Relaxed structures from a DFT study of a Si vacancy near the interface of SiO2 on the polar faces of 4H-SiC (model 3)

They can include metastable forms and reference structures, such as a clean host or a free molecule. Learned potentials proposed many of the starting structures, and made any amorphous part.

A periodic cell (C91H8O62Si118, charge +1, net moment 1 μB), relaxed in HSE06:
279
Lattice="11.0972 0 0 -0.4268 11.089 0 -0.2774 0.1456 26.3739" pbc="T T T"
C 4.121 4.511 0.621
C 3.275 7.5 0.594
C 8.036 0.806 0.687
C 5.03 1.545 0.72
C 7.138 3.782 0.694
C 5.507 9.663 0.692
C 0.04 0.071 0.767
C 1.958 2.2 0.769
C 10.133 3.031 0.752
C 1.156 5.237 0.766
C 9.299 5.986 0.807
C 6.314 6.726 0.779
C 0.336 8.189 0.81
C 8.515 8.991 0.827
C 2.413 10.43 0.848
Si 9.775 1.282 1.289
Si 6.741 2.045 1.321
Si 3.714 2.77 1.254
Si 8.851 4.261 1.336
Si 5.849 4.997 1.315
Si 2.869 5.758 1.276
Si 5.011 7.958 1.307
Si 4.189 10.903 1.293
Si 0.731 3.515 1.359
Si -0.102 6.473 1.383
Si 8.032 7.22 1.364
Si 2.033 8.675 1.381
Si 10.232 9.462 1.419
Si 7.179 10.198 1.371
Si 1.627 0.561 1.638
C 9.736 1.294 3.216
C 6.732 2.041 3.213
C 3.724 2.783 3.185
C 8.859 4.256 3.234
C 5.861 4.997 3.209
C 2.89 5.751 3.194
C 5.014 7.96 3.21
C 7.174 10.179 3.248
C 4.172 10.909 3.211
C 0.754 3.519 3.254
C -0.091 6.476 3.27
C 8.023 7.23 3.25
C 2.046 8.683 3.273
C 10.184 9.441 3.3
C 1.619 0.562 3.431
Si 6.308 0.316 3.849
Si 8.445 2.526 3.845
Si 5.44 3.274 3.829
Si 2.464 4.026 3.846
Si 7.578 5.49 3.85
Si 4.588 6.234 3.838
Si 6.731 8.45 3.849
Si 3.349 1.071 3.895
Si 0.317 1.814 3.919
Si 10.57 4.754 3.875
Si 1.617 6.962 3.88
Si 9.734 7.71 3.892
Si 3.749 9.19 3.862
Si 8.888 10.67 3.877
Si 0.775 9.902 3.953
C 6.312 0.312 5.744
C 8.444 2.528 5.745
C 5.446 3.274 5.733
C 4.594 6.239 5.742
C 6.738 8.447 5.746
C 3.336 1.074 5.786
C 0.33 1.813 5.803
C 2.471 4.033 5.763
C 10.578 4.757 5.774
C 7.577 5.488 5.753
C 1.622 6.972 5.782
C 9.735 7.706 5.789
C 3.75 9.197 5.762
C 0.774 9.918 5.833
C 8.884 10.664 5.772
Si 1.618 0.576 6.406
Si 9.723 1.303 6.387
Si 6.731 2.04 6.35
Si 3.748 2.803 6.387
Si 0.766 3.54 6.407
Si 8.867 4.257 6.365
Si 5.862 4.997 6.363
Si 2.901 5.756 6.392
Si -0.08 6.474 6.407
Si 8.019 7.212 6.369
Si 5.03 7.961 6.351
Si 2.058 8.689 6.407
Si 10.155 9.429 6.415
Si 7.171 10.169 6.364
Si 4.181 10.922 6.376
C 6.726 2.035 8.234
C 8.873 4.259 8.249
C 5.05 7.972 8.248
C 1.608 0.574 8.301
C 9.729 1.296 8.264
C 3.732 2.809 8.278
C 0.777 3.545 8.305
C 5.844 4.998 8.262
C 2.904 5.786 8.318
C -0.061 6.475 8.313
C 8.03 7.21 8.257
C 2.056 8.703 8.322
C 10.162 9.428 8.309
C 7.179 10.162 8.254
C 4.171 10.923 8.259
Si 7.149 3.768 8.836
Si 10.995 0.069 8.931
Si 8.019 0.804 8.86
Si 5.007 1.568 8.87
Si 2.041 2.295 8.931
Si 10.153 3.019 8.881
Si 9.317 5.983 8.883
Si 6.323 6.719 8.851
Si 3.366 7.508 8.896
Si 0.343 8.201 8.941
Si 8.456 8.924 8.913
Si 5.468 9.703 8.859
Si 2.468 10.441 8.902
Si 4.118 4.527 8.95
Si 1.232 5.258 8.977
C 7.999 0.78 10.732
C 4.984 1.566 10.75
C 7.11 3.777 10.696
C 6.282 6.723 10.721
C 5.441 9.686 10.737
C 2.032 2.276 10.835
C 10.137 2.999 10.757
C 9.353 5.975 10.765
C 8.464 8.898 10.825
C 2.468 10.433 10.793
C 10.552 11.148 10.844
C 3.962 4.574 10.883
C 1.355 5.231 10.916
C 0.379 8.187 10.857
Si 6.71 2.033 11.281
Si 8.855 4.248 11.303
Si 5.794 5.005 11.307
Si 4.995 7.963 11.296
Si 1.587 0.567 11.448
Si 9.66 1.294 11.435
Si 0.736 3.498 11.43
Si 8.029 7.151 11.424
Si 7.161 10.143 11.374
Si 4.179 10.927 11.382
Si 3.729 2.784 11.49
Si -0.028 6.447 11.487
Si 2.012 8.793 11.492
Si 10.153 9.434 11.518
C 2.745 5.27 11.623
C 6.699 1.984 13.087
C 8.88 4.24 13.115
C 5.845 4.975 13.107
C 2.828 5.591 13.173
C 4.954 7.854 13.163
C 7.119 10.086 13.24
C 1.593 0.577 13.325
C 0.678 3.489 13.295
C 8.011 7.09 13.331
C 4.181 10.875 13.255
C 9.589 1.282 13.363
C 3.786 2.76 13.441
C -0.079 6.464 13.389
C 2.08 8.698 13.369
C 10.149 9.441 13.466
Si 6.315 0.319 13.766
Si 4.561 6.093 13.752
Si 6.7 8.318 13.774
Si 3.354 1.01 13.914
Si 0.214 1.778 13.86
Si 8.26 2.646 13.855
Si 5.633 3.29 13.879
Si 10.48 4.728 13.886
Si 7.517 5.252 13.864
Si 1.663 6.937 13.928
Si 3.839 9.151 13.918
Si 2.368 3.872 14.005
Si 9.694 7.666 14.004
Si 8.757 10.632 13.989
Si 0.794 9.982 14.059
C 7.139 3.726 15.089
O 6.456 0.523 15.378
O 4.645 5.88 15.376
O 6.62 8.154 15.387
O 3.429 0.826 15.528
O 0.077 1.874 15.47
O 10.118 4.751 15.499
O 1.931 7.119 15.545
H 9.659 7.639 15.484
O 4.201 9.124 15.536
O 2.063 3.619 15.638
O 8.441 10.599 15.615
O 1.041 10.21 15.693
H 7.14 3.719 16.173
Si 5.5 8.671 16.436
Si 7.098 11.027 16.443
Si 1.034 2.653 16.513
Si 2.411 0.152 16.588
Si 4.609 5.958 16.991
Si 10.488 4.89 17.069
Si 1.856 6.753 17.135
O 6.279 9.852 17.222
O 1.709 1.434 17.312
O 0.475 6.019 17.273
O 5.128 7.443 17.41
O 7.921 1.098 17.465
O 0.09 3.498 17.511
O 3.093 5.786 17.477
O 5.441 4.782 17.694
O 2.747 10.53 17.799
O 9.33 5.444 18.053
O 1.835 7.843 18.329
Si 7.6 1.63 18.937
O 7.016 3.133 18.897
Si 5.717 4.069 19.124
O 10.553 7.616 19.396
Si 2.606 10.522 19.417
Si 9.65 6.256 19.452
O 4.475 3.159 19.618
O 6.531 0.661 19.68
Si 0.954 8.193 19.666
O 8.989 1.604 19.768
O 1.185 9.804 19.793
O 3.853 9.604 19.909
O 8.211 6.703 20.003
O 3.076 0.927 20.052
O 6.023 5.217 20.212
O 10.441 5.174 20.373
O 5.897 7.855 20.486
Si 6.791 6.534 20.742
Si 3.855 2.171 20.755
Si 4.803 8.921 21.027
O 1.43 7.602 21.108
Si 6.287 0.589 21.292
Si 9.058 1.679 21.376
O 5.032 1.526 21.662
O 5.605 10.146 21.738
O 2.937 3.042 21.75
O 9.44 3.169 21.808
Si 10.373 4.478 21.828
O 10.121 0.647 22.006
O 7.607 1.236 21.967
O 3.851 8.115 22.041
O 2.814 5.687 22.098
O 7.104 6.311 22.32
Si 2.502 7.267 22.278
O 0.712 4.133 22.449
Si 2.313 4.244 22.627
O 9.642 5.525 22.794
O 8.769 9.641 23.285
Si 8.243 5.978 23.408
Si 9.508 11.07 23.458
O 2.043 7.605 23.836
O -0.121 11.067 24.132
O 2.719 4.185 24.211
O 8.643 7.274 24.263
Si 8.072 8.742 24.433
O 9.024 0.828 24.48
O 7.751 4.93 24.508
O 6.467 8.649 24.549
O 5.276 4.126 24.637
O 7.155 2.446 24.685
O 3.972 9.118 24.7
O 5.953 11.126 24.694
O 4.079 6.406 24.777
Si 3.176 7.738 25.044
Si 3.915 4.825 25.119
Si 7.593 1.007 25.205
Si 6.759 3.89 25.212
Si 5.39 9.692 25.209
Si 0.826 0.419 25.583
O 1.367 1.988 25.745
O 8.573 9.396 25.817
O 1.746 10.576 25.816
H 4.758 1.677 25.996
H 9.894 3.203 26.029
H 0.823 5.372 26.042
H 9.05 6.151 26.09
H 6.06 6.873 26.058
H 0.056 8.345 26.087

A periodic cell (C91H8O62Si118), relaxed in HSE06:
279
Lattice="11.0972 0 0 -0.4268 11.089 0 -0.2774 0.1456 26.3739" pbc="T T T"
C 4.128 4.494 0.624
C 3.286 7.483 0.605
C 8.046 0.79 0.686
C 5.04 1.526 0.721
C 10.147 3.012 0.745
C 7.145 3.765 0.69
C 5.517 9.648 0.697
C 0.051 0.055 0.767
C 1.97 2.181 0.769
C 1.167 5.22 0.767
C 9.312 5.971 0.8
C 6.325 6.712 0.776
C 0.348 8.173 0.813
C 8.528 8.979 0.823
C 2.421 10.411 0.85
Si 9.787 1.265 1.293
Si 6.75 2.028 1.324
Si 3.725 2.751 1.258
Si 8.864 4.243 1.327
Si 5.859 4.983 1.315
Si 2.877 5.74 1.286
Si 5.023 7.942 1.316
Si 4.196 10.886 1.302
Si 0.742 3.497 1.361
Si -0.09 6.457 1.387
Si 8.044 7.207 1.359
Si 2.043 8.657 1.394
Si 10.244 9.446 1.426
Si 7.19 10.182 1.377
Si 1.638 0.544 1.644
C 9.749 1.276 3.215
C 6.745 2.02 3.209
C 3.738 2.762 3.182
C 8.878 4.235 3.219
C 5.877 4.981 3.203
C 2.902 5.729 3.196
C 8.037 7.221 3.24
C 5.024 7.942 3.211
C 7.184 10.161 3.249
C 4.18 10.889 3.216
C 0.768 3.498 3.252
C -0.076 6.46 3.271
C 2.056 8.664 3.281
C 10.196 9.428 3.302
C 1.633 0.544 3.436
Si 8.458 2.509 3.842
Si 5.454 3.254 3.825
Si 7.603 5.477 3.831
Si 4.6 6.216 3.841
Si 6.317 0.295 3.854
Si 3.363 1.054 3.91
Si 0.33 1.796 3.928
Si 2.48 4.002 3.852
Si 10.587 4.736 3.874
Si 1.633 6.94 3.896
Si 9.748 7.697 3.894
Si 6.738 8.431 3.858
Si 3.758 9.169 3.877
Si 8.896 10.652 3.886
Si 0.787 9.886 3.967
C 6.316 0.288 5.742
C 8.458 2.511 5.737
C 5.467 3.255 5.719
C 7.619 5.479 5.712
C 4.611 6.214 5.733
C 3.352 1.059 5.801
C 0.342 1.794 5.81
C 2.49 4 5.759
C 10.603 4.74 5.765
C 1.646 6.941 5.796
C 9.751 7.695 5.783
C 6.735 8.424 5.753
C 3.754 9.173 5.77
C 0.785 9.902 5.842
C 8.886 10.647 5.776
Si 6.743 2.015 6.343
Si 8.893 4.244 6.348
Si 5.911 4.987 6.313
Si 1.633 0.559 6.426
Si 9.731 1.286 6.393
Si 3.777 2.792 6.406
Si 0.786 3.523 6.414
Si 2.929 5.708 6.413
Si -0.064 6.46 6.411
Si 8.035 7.2 6.362
Si 5.021 7.931 6.384
Si 2.064 8.663 6.438
Si 10.163 9.418 6.425
Si 7.169 10.145 6.377
Si 4.188 10.893 6.394
C 6.737 2.004 8.218
C 8.911 4.245 8.224
C 5.956 4.997 8.161
C 8.046 7.209 8.24
C 1.626 0.567 8.318
C 9.731 1.283 8.266
C 3.785 2.804 8.31
C 0.798 3.532 8.313
C 2.95 5.692 8.323
C -0.05 6.468 8.305
C 5.002 7.92 8.277
C 2.052 8.661 8.333
C 10.159 9.427 8.312
C 7.159 10.133 8.262
C 4.171 10.886 8.271
Si 7.199 3.737 8.789
Si 6.337 6.719 8.834
Si 11.001 0.066 8.941
Si 8.019 0.775 8.86
Si 5.023 1.526 8.879
Si 2.075 2.301 8.945
Si 10.175 3.008 8.876
Si 9.324 5.976 8.872
Si 8.453 8.919 8.917
Si 5.44 9.642 8.888
Si 2.465 10.398 8.93
Si 4.323 4.527 8.955
Si 1.249 5.257 8.979
Si 3.295 7.394 8.986
Si 0.333 8.199 8.962
C 7.143 3.721 10.641
C 7.99 0.753 10.73
C 10.159 3.018 10.748
C 9.305 5.978 10.749
C 6.282 6.69 10.699
C 10.964 0.072 10.85
C 4.988 1.497 10.753
C 2.041 2.306 10.843
C 8.426 8.896 10.824
C 5.388 9.597 10.767
C 2.431 10.395 10.819
C 1.298 5.341 10.918
C 3.171 7.262 10.936
C 0.297 8.221 10.876
Si 5.742 4.915 11.079
Si 6.706 2.003 11.262
Si 8.85 4.245 11.273
Si 1.586 0.564 11.45
Si 9.652 1.305 11.43
Si 0.757 3.564 11.424
Si 7.983 7.143 11.397
Si 4.956 7.844 11.383
Si 7.115 10.114 11.377
Si 4.144 10.865 11.394
Si 3.751 2.708 11.529
Si -0.115 6.497 11.482
Si 2 8.688 11.513
Si 10.111 9.444 11.517
C 2.513 5.991 11.637
C 5.709 4.945 12.934
C 6.662 1.989 13.069
C 8.84 4.261 13.086
C 2.742 5.748 13.199
C 4.973 7.869 13.243
C 7.091 10.102 13.248
C 1.555 0.602 13.329
C 0.642 3.534 13.281
C 7.955 7.096 13.307
C 4.149 10.879 13.27
C 9.558 1.316 13.363
C -0.133 6.503 13.395
C 2.021 8.752 13.431
C 3.733 2.771 13.471
C 10.099 9.465 13.473
Si 7.42 5.267 13.737
Si 4.518 6.118 13.721
Si 6.28 0.328 13.762
Si 0.189 1.815 13.843
Si 8.208 2.679 13.833
Si 5.569 3.306 13.814
Si 6.681 8.338 13.804
Si 3.312 1.015 13.921
Si 10.433 4.772 13.874
Si 3.806 9.158 13.947
Si 2.326 3.954 13.959
Si 1.586 7.029 14.007
Si 9.631 7.685 13.999
Si 8.724 10.662 13.987
Si 0.747 10.012 14.075
C 7.041 3.797 15.008
O 4.642 5.828 15.345
O 6.419 0.544 15.378
O 6.666 8.202 15.425
O 3.401 0.808 15.537
O 0.071 1.927 15.455
O 10.096 4.8 15.499
H 9.579 7.655 15.48
O 2.026 3.723 15.608
O 1.818 7.213 15.633
O 4.195 9.128 15.568
O 8.412 10.645 15.62
O 0.943 10.281 15.721
H 7.022 3.859 16.09
Si 5.508 8.684 16.444
Si 7.063 11.055 16.44
Si 1.022 2.725 16.483
Si 2.348 0.195 16.593
Si 4.596 5.955 16.957
Si 10.454 4.921 17.069
Si 1.82 6.779 17.194
O 6.254 9.884 17.244
O 1.715 1.525 17.3
O 0.453 6.022 17.369
O 5.146 7.426 17.389
O 7.876 1.135 17.463
O 0.053 3.525 17.498
O 3.081 5.823 17.463
O 5.404 4.772 17.687
O 2.645 10.551 17.821
O 9.282 5.47 18.047
O 1.82 7.835 18.422
Si 7.57 1.646 18.941
O 6.991 3.153 18.935
Si 5.68 4.08 19.124
O 10.506 7.633 19.436
Si 2.551 10.533 19.435
Si 9.611 6.265 19.451
O 4.44 3.164 19.621
O 6.502 0.675 19.685
Si 0.907 8.201 19.726
O 8.962 1.6 19.768
O 3.815 9.622 19.907
O 1.142 9.812 19.854
O 8.17 6.703 20.012
O 3.038 0.935 20.079
O 5.968 5.236 20.211
O 10.403 5.171 20.362
O 5.858 7.869 20.494
Si 6.747 6.544 20.744
Si 3.828 2.18 20.762
Si 4.762 8.937 21.026
O 1.36 7.609 21.176
Si 6.262 0.601 21.295
Si 9.042 1.668 21.375
O 5.012 1.545 21.668
O 5.566 10.159 21.74
O 2.913 3.054 21.76
O 9.436 3.156 21.808
Si 10.348 4.478 21.818
O 10.109 0.637 22.001
O 7.59 1.231 21.971
O 3.806 8.136 22.04
O 2.799 5.699 22.108
O 7.063 6.318 22.322
Si 2.471 7.275 22.306
O 0.69 4.157 22.448
Si 2.292 4.257 22.634
O 9.6 5.517 22.777
O 8.779 9.629 23.282
Si 8.209 5.976 23.402
Si 9.513 11.061 23.457
O 2.037 7.596 23.872
O -0.116 11.064 24.13
O 2.701 4.191 24.217
O 8.633 7.264 24.256
Si 8.077 8.736 24.432
O 9.025 0.815 24.476
O 7.718 4.929 24.5
O 6.472 8.647 24.545
O 5.26 4.09 24.638
O 7.166 2.436 24.68
O 3.979 9.101 24.707
O 5.952 11.119 24.698
O 4.085 6.391 24.779
Si 3.911 4.81 25.126
Si 3.185 7.723 25.066
Si 7.598 0.995 25.209
Si 6.749 3.872 25.213
Si 5.394 9.683 25.217
Si 0.835 0.402 25.587
O 1.38 1.97 25.744
O 8.584 9.387 25.812
O 1.753 10.556 25.817
H 4.765 1.654 25.997
H 9.914 3.176 26.022
H 0.835 5.356 26.043
H 9.069 6.14 26.084
H 6.066 6.86 26.055
H 0.071 8.331 26.09

A periodic cell (C91H8O62Si118, net moment 2 μB), relaxed in HSE06:
279
Lattice="11.0972 0 0 -0.4268 11.089 0 -0.2774 0.1456 26.3739" pbc="T T T"
C 4.118 4.495 0.607
C 3.275 7.484 0.593
C 0.037 0.056 0.748
C 8.031 0.79 0.674
C 5.028 1.527 0.702
C 1.955 2.184 0.746
C 10.128 3.014 0.731
C 7.131 3.765 0.68
C 1.153 5.222 0.746
C 5.508 9.646 0.681
C 9.295 5.969 0.793
C 6.311 6.711 0.762
C 0.333 8.174 0.792
C 8.511 8.983 0.815
C 2.411 10.413 0.83
Si 3.712 2.751 1.238
Si 9.771 1.266 1.277
Si 6.736 2.028 1.312
Si 0.725 3.498 1.338
Si 8.847 4.244 1.322
Si 5.845 4.982 1.304
Si 2.864 5.74 1.267
Si 8.028 7.207 1.345
Si 5.012 7.942 1.304
Si 4.186 10.885 1.282
Si -0.106 6.457 1.368
Si 2.029 8.661 1.373
Si 10.229 9.448 1.407
Si 7.175 10.185 1.369
Si 1.625 0.546 1.619
C 9.728 1.277 3.198
C 6.727 2.022 3.198
C 3.721 2.761 3.163
C 0.746 3.499 3.228
C 8.854 4.237 3.213
C 5.858 4.981 3.192
C 2.884 5.731 3.174
C -0.098 6.461 3.249
C 8.016 7.218 3.227
C 5.009 7.943 3.197
C 7.165 10.165 3.239
C 4.168 10.889 3.194
C 2.039 8.668 3.257
C 10.176 9.428 3.28
C 1.613 0.544 3.407
Si 6.3 0.299 3.845
Si 8.438 2.51 3.835
Si 5.436 3.256 3.814
Si 2.458 4.002 3.823
Si 7.577 5.476 3.831
Si 4.583 6.216 3.826
Si 6.724 8.434 3.843
Si 3.344 1.047 3.88
Si 0.31 1.793 3.901
Si 10.564 4.737 3.856
Si 1.611 6.945 3.864
Si 9.725 7.698 3.873
Si 3.743 9.171 3.856
Si 0.766 9.888 3.939
Si 8.879 10.654 3.87
C 6.3 0.295 5.737
C 8.437 2.513 5.732
C 5.442 3.256 5.711
C 2.463 4.001 5.724
C 10.574 4.74 5.747
C 7.582 5.477 5.724
C 4.588 6.218 5.72
C 6.726 8.43 5.732
C 3.74 9.175 5.748
C 3.329 1.042 5.763
C 0.32 1.786 5.778
C 1.613 6.952 5.754
C 9.72 7.699 5.76
C 0.759 9.904 5.809
C 8.869 10.649 5.761
Si 6.722 2.024 6.345
Si 5.871 4.986 6.333
Si 1.611 0.553 6.399
Si 9.714 1.286 6.379
Si 3.74 2.77 6.354
Si 0.758 3.511 6.373
Si 8.867 4.245 6.351
Si 2.888 5.722 6.364
Si -0.096 6.468 6.376
Si 8.01 7.202 6.359
Si 5.02 7.939 6.356
Si 2.039 8.674 6.396
Si 10.143 9.417 6.406
Si 7.157 10.15 6.364
Si 4.171 10.894 6.38
C 6.718 2.022 8.229
C 3.729 2.765 8.228
C 8.877 4.25 8.233
C 5.872 4.989 8.213
C 8.018 7.204 8.243
C 5.02 7.937 8.236
C 1.606 0.554 8.295
C 9.717 1.283 8.254
C 0.765 3.507 8.255
C 2.885 5.726 8.266
C -0.089 6.481 8.259
C 2.031 8.68 8.276
C 10.146 9.42 8.296
C 7.158 10.142 8.251
C 4.162 10.891 8.262
Si 7.16 3.757 8.826
Si 4.16 4.483 8.848
Si 10.989 0.059 8.925
Si 8.008 0.785 8.853
Si 4.998 1.539 8.868
Si 2.041 2.284 8.913
Si 10.154 3.006 8.872
Si 1.176 5.234 8.888
Si 9.306 5.982 8.874
Si 6.31 6.715 8.852
Si 3.314 7.451 8.887
Si 0.333 8.196 8.936
Si 8.444 8.917 8.912
Si 5.446 9.658 8.878
Si 2.456 10.399 8.914
C 7.999 0.775 10.722
C 7.176 3.76 10.691
C 4.273 4.361 10.689
C 1.002 5.191 10.734
C 6.325 6.721 10.731
C 3.353 7.632 10.734
C 10.977 0.067 10.834
C 4.983 1.537 10.755
C 2.04 2.284 10.827
C 10.152 2.987 10.755
C 9.321 5.992 10.761
C 8.454 8.909 10.825
C 5.451 9.661 10.765
C 2.446 10.409 10.814
C 0.333 8.218 10.86
Si 6.716 2.028 11.267
Si 8.894 4.253 11.306
Si 5.887 5.001 11.299
Si 1.597 0.559 11.438
Si 9.66 1.294 11.415
Si 0.749 3.506 11.434
Si 8.024 7.165 11.428
Si 5.043 7.92 11.39
Si 7.157 10.149 11.375
Si 4.165 10.889 11.391
Si 3.733 2.781 11.495
Si -0.077 6.5 11.474
Si 2.034 8.692 11.506
Si 10.143 9.443 11.507
C 6.708 2.004 13.074
C 8.91 4.266 13.13
C 5.836 4.987 13.106
C 7.135 10.12 13.246
C 1.596 0.589 13.321
C 9.601 1.31 13.332
C 0.72 3.528 13.321
C 5.021 7.879 13.26
C 4.181 10.884 13.279
C -0.066 6.498 13.382
C 8.014 7.111 13.353
C 2.075 8.712 13.444
C 3.78 2.786 13.477
C 10.143 9.466 13.467
Si 6.319 0.342 13.758
Si 0.225 1.793 13.84
Si 8.276 2.662 13.839
Si 6.737 8.366 13.833
Si 3.347 1.018 13.932
Si 5.642 3.302 13.877
Si 10.518 4.772 13.898
Si 7.524 5.267 13.867
C 2.858 5.674 13.946
Si 4.663 6.147 13.906
Si 9.698 7.691 14.005
Si 3.852 9.159 13.964
Si 8.77 10.674 13.985
Si 1.589 7.031 14.138
Si 0.792 9.992 14.062
Si 2.373 3.873 14.165
C 7.16 3.732 15.083
O 6.445 0.577 15.371
O 0.029 1.813 15.448
O 10.258 4.859 15.534
O 5.099 5.99 15.486
H 9.669 7.661 15.485
O 6.726 8.318 15.457
O 3.379 0.83 15.557
O 4.228 9.126 15.596
O 8.452 10.708 15.618
O 0.985 10.226 15.705
O 2.005 3.507 15.76
O 1.522 7.329 15.767
H 7.163 3.731 16.168
Si 7.108 11.134 16.437
Si 5.568 8.776 16.489
Si 2.361 0.13 16.602
Si 0.921 2.556 16.561
Si 10.536 4.856 17.126
Si 4.78 6.099 17.055
O 3.212 5.966 17.297
Si 1.829 6.763 17.251
O 6.296 9.992 17.271
O 1.603 1.351 17.372
O 7.902 1.228 17.453
O -0.111 3.35 17.518
O 5.267 7.575 17.527
O 0.696 5.713 17.587
O 5.485 4.896 17.843
O 2.704 10.5 17.813
O 9.358 5.533 18.013
O 1.827 7.791 18.494
Si 7.596 1.674 18.953
O 7.025 3.183 19.007
Si 5.717 4.105 19.226
Si 2.574 10.522 19.427
Si 9.618 6.276 19.453
O 10.501 7.65 19.452
O 4.46 3.172 19.634
O 6.528 0.685 19.677
O 8.989 1.603 19.776
Si 0.901 8.209 19.764
O 1.156 9.818 19.85
O 3.828 9.615 19.923
O 8.157 6.678 19.989
O 3.06 0.934 20.052
O 5.987 5.2 20.378
O 10.386 5.174 20.373
O 5.863 7.855 20.521
Si 3.84 2.172 20.759
Si 6.77 6.549 20.794
Si 4.769 8.929 21.042
O 1.33 7.632 21.223
Si 6.277 0.595 21.287
Si 9.05 1.675 21.382
O 5.02 1.529 21.663
O 5.585 10.154 21.737
O 2.923 3.046 21.754
O 9.426 3.164 21.827
Si 10.351 4.479 21.828
O 10.115 0.638 22
O 7.598 1.231 21.971
O 2.787 5.702 22.099
O 3.8 8.134 22.05
Si 2.464 7.276 22.321
O 0.698 4.135 22.431
O 7.131 6.397 22.366
Si 2.297 4.251 22.623
O 9.643 5.525 22.811
O 8.767 9.624 23.272
Si 8.256 5.993 23.439
Si 9.504 11.055 23.449
O 2.026 7.591 23.883
O -0.124 11.047 24.117
O 2.706 4.188 24.204
O 8.674 7.272 24.311
Si 8.073 8.736 24.432
O 9.02 0.818 24.464
O 7.738 4.924 24.503
O 6.468 8.63 24.532
O 5.268 4.107 24.62
O 7.154 2.433 24.671
O 3.976 9.099 24.696
O 5.954 11.108 24.68
O 4.083 6.395 24.768
Si 3.913 4.814 25.113
Si 3.182 7.724 25.064
Si 7.591 0.992 25.196
Si 6.75 3.874 25.203
Si 5.394 9.674 25.203
Si 0.824 0.402 25.569
O 1.365 1.971 25.72
O 8.551 9.421 25.806
O 1.744 10.559 25.797
H 4.758 1.656 25.978
H 9.885 3.182 26.008
H 0.821 5.361 26.022
H 6.05 6.858 26.042
H 9.05 6.132 26.079
H 0.055 8.331 26.069
